DFT results

Crystal & Symmetry & System & Theory & Result \\
\hline
TaC & P63/mmc & - & DFT (PBE) & lattice constant a 3.710 Å; lattice constant c 4.418 Å \\
BAlSb2 & No. 160 & Ge replacing B, on 1 of 7 sublattice sites & DFT (PBE) & lattice constant a 4.119 Å; lattice constant c 20.45 Å; mean distance from the doped site to its 4 nearest neighbours 2.780 Å; change in volume per atom 3.719 % \\
vanadium tantalum oxide (VTaO4) & No. 119 & - & DFT (PBEsol) & lattice constant a 3.874 Å; lattice constant c 9.620 Å; density 6.807 g/cm³; mean distance to the nearest neighbour 1.974 Å; mean distance from Ta to its 6 nearest neighbours 1.977 Å \\
MgZn4S4Se & No. 8 & - & DFT (PBEsol) & lattice constant a 6.694 Å; lattice constant b 3.865 Å; lattice constant c 16.00 Å \\
WC-type NbN & - & Hf replacing Nb, on 1 of 18 sublattice sites & DFT (PBE) & lattice constant a 2.968 Å; lattice constant c 2.884 Å; mean distance from the doped site to its 6 nearest neighbours 2.264 Å; change in volume per atom 0.475 % \\
gallium aluminum arsenide (GaAl2As3) & No. 119 & S replacing As (next to 2 Al and 2 Ga), doped with 16.7% sulfur & DFT (PBE) & lattice constant a 4.061 Å; lattice constant c 17.14 Å; mean distance from the doped site to its 4 nearest neighbours 2.483 Å; change in volume per atom -0.289 % \\
Ga2Al3As3Sb2 & No. 1 & - & DFT (PBE) & lattice constant a 4.206 Å; lattice constant b 5.913 Å; lattice constant c 11.13 Å \\
Pb2SSe & Pm & As substituting for Se, 12.5% As & DFT (PBE) & lattice constant a 4.330 Å; lattice constant b 4.311 Å; lattice constant c 6.113 Å; mean distance from the doped site to its 6 nearest neighbours 3.007 Å; change in volume per atom -0.970 % \\
magnesium zinc oxide (MgZn3O4) & No. 156 & Cl replacing O (site 1 of 4), on 1 of 16 sublattice sites & DFT (PBE) & lattice constant a 3.341 Å; lattice constant c 10.66 Å; mean distance from the doped site to its 4 nearest neighbours 2.431 Å; change in volume per atom 4.348 % \\
zirconium nitride (Zr2N) & No. 136 & Se replacing N, on 1 of 8 sublattice sites & DFT (PBEsol) & lattice constant a 5.457 Å; lattice constant c 3.339 Å; mean distance from the doped site to its 6 nearest neighbours 2.497 Å; change in volume per atom 5.242 % \\
Cd3Se2Te & P3m1 & Sb substituting for Se (site 1 of 4), 25% Sb & DFT (PBEsol) & lattice constant a 4.385 Å; lattice constant c 22.30 Å; mean distance from the doped site to its 4 nearest neighbours 2.814 Å; change in volume per atom 2.524 % \\
gallium aluminum antimonide (GaAlSb2) & No. 160 & - & DFT (PBE) & lattice constant a 4.402 Å; lattice constant c 21.55 Å \\
Ti3IrSi4 & Pm & Ag substituting for Ir, 1 in 4 & DFT-LDA & lattice constant a 4.882 Å; lattice constant b 3.710 Å; lattice constant c 6.183 Å; mean distance from the doped site to its 7 nearest neighbours 2.621 Å; change in volume per atom 1.389 % \\
tantalum tungsten nitride (TaWN2) & No. 25 & O replacing N (next to 4 Ta and 2 W), doped with 6.25% oxygen & DFT (r2SCAN) & lattice constant a 2.881 Å; lattice constant b 2.902 Å; lattice constant c 5.073 Å; mean distance from the doped site to its 6 nearest neighbours 2.291 Å; change in volume per atom 0.775 % \\
pyrite-type CdS2 & No. 205 & Cl replacing S, doped with 6.25% chlorine & DFT (PBEsol) & lattice constant a 6.304 Å; mean distance from the doped site to its nearest neighbour 2.638 Å; change in volume per atom 0.845 % \\
tantalum niobium carbide (TaNbC2) & No. 166 & vanadium replacing Nb, on 1 of 7 sublattice sites & DFT (PBEsol) & lattice constant a 3.132 Å; lattice constant c 15.34 Å; mean distance from the doped site to its 6 nearest neighbours 2.189 Å; change in volume per atom -1.161 % \\